Computed values

When Au3Pt4Cr (space group I4/mmm, No. 139) is calculated with TM, the density of states within about 0.2 eV of the Fermi energy is 0.662 states/eV per atom, the spin polarisation of the electronic states near the Fermi level is 18.95 % and the maximum local spin moment is 2.902 Bohr magnetons.
We ran PBEsol on Sr2Mn4Si3Ge (space group Amm2) (at 4 GPa) and found that its density of states within about 0.2 eV of the Fermi energy is 0.611 states/eV per atom, its spin polarisation of the electronic states near the Fermi level is -30.31 % and its maximum local spin moment is 1.940 Bohr magnetons.
We ran PET-OMat-S (machine-learned potential) on ordered Sc2SnTe0.25Se0.75 (space group R-3m, No. 166) and found that its formation energy is -1.0 eV atom⁻¹.
We ran r²SCAN on Sc3SbTe2 (space group C2/c, No. 15) and found that its theoretical band gap is 0.0 eV.